First-principles data

formula	space group	case	theory	remark	result	experimental value
spinel MgIn2S4	-	-	r2SCAN meta-GGA	-	net moment 0.0 μB/atom	-
1T-TiSe2	P-3m1	-	r²SCAN+D4	-	bulk modulus 33 GPa	-
UNb3	R-3m	-	r2SCAN meta-GGA	the magnetic order is undecided	largest atomic moment 1.34 μB; magnetisation 0.06 T; size of the spin polarisation at Fermi level 1 %; lead of parallel spins over the best other order 0.0 meV per magnetic atom	-
BiGa2O5	P21/c	-	r²SCAN+rVV10	-	density 7.86 g/cm³; energy above competing phases 66 meV/atom; cohesive energy 4.57 eV/atom; states at Fermi level 0.15 per eV per atom	-
Na2HgSn(11-20) surface	P63/mmc	-	r²SCAN+rVV10	-	surface energy 0.5 J/m2	-
Ba2CuSe3	P21/c	no spin	r2SCAN meta-GGA	-	calculated least direct gap 1.08 eV	-
Rb7LiGe6Si2	Pa-3	-	r2SCAN meta-GGA	-	net moment 0.0 μB/atom	-
CdFe2Te4	Pmn21	-	HSE06 hybrid DFT	-	calculated least direct gap 1.29 eV; calculated band gap with spin-orbit coupling 1.16 eV	-
Ta3Fe2Si	C2/m	-	r2SCAN meta-GGA	-	volume 14 Å³/atom	-
ScAlNb2Te6	Cm	-	r²SCAN+rVV10	-	net moment 0.1 μB/atom	-
Ta2S5	P21/m	-	r²SCAN+rVV10	-	density 6.40 g/cm³; energy above competing phases 32 meV/atom; cohesive energy 5.62 eV/atom; states at Fermi level 0.20 per eV per atom	-
alpha-MnMoO4-type CrVO4(110) surface	-	-	r²SCAN+U	-	ionization energy 6.4 eV	-
Zr3Cd2B4(0001) surface	P-3m1	-	r2SCAN meta-GGA	-	work function 4.4 eV	-
LiCu2NbS4	I-4	-	r2SCAN meta-GGA	-	density 3.79 g/cm³; cohesive energy 4.33 eV/atom	-
LaFeSiH	P4/nmm	double counting: fixed, bands: pbesol, kelvin: 600	PBEsol+DMFT at 600 K with a fixed double counting, paramagnetic	-	paramagnet's gap by DMFT 0.0 eV; mass enhancement by DMFT 2.00; electronic heat capacity coefficient γ by DMFT, per formula unit 16.2 mJ/(mol K²); paramagnet's largest lasting local moment along one axis by DMFT 1.00 μB; largest instantaneous local moment along one axis by DMFT 1.98 μB	LaFeSiH (ZrCuSiAs type, P4/nmm): band gap = 0 eV (a metal, no gap)
LaHfFe2	P21/m	-	r2SCAN meta-GGA	the magnetic order is undecided	net moment 0.0 μB/atom	-
Sc2SbTe3	P-3m1	-	r²SCAN+rVV10	-	net moment 0.0 μB/atom	-
V2CN	P63/mmc	-	r2SCAN meta-GGA	-	net moment 0.0 μB/atom	-
Sr12Pb4Po3Te13	Im-3m	-	HSE06 hybrid DFT	-	calculated least direct gap 1.86 eV	-
Cu2FeF6	P21/c	-	r²SCAN+U	-	volume 12 Å³/atom	-
SnV7(BO3)8	R-3	-	r²SCAN+U	-	energy of formation -2.6 eV/atom	-
W4MnSi2	P21/m	-	r2SCAN meta-GGA	-	largest atomic moment 3.56 μB; magnetisation 0.00 T; size of the spin polarisation at Fermi level 0.00 %; lead of parallel spins over the best other order -89 meV per magnetic atom	-
Co2Ni	Pnma	-	DFT (PBEsol)	-	shear modulus 121 GPa; Young's modulus 310 GPa	-
YCu3O6	P6/mmm	-	r2SCAN meta-GGA	-	volume 14 Å³/atom	-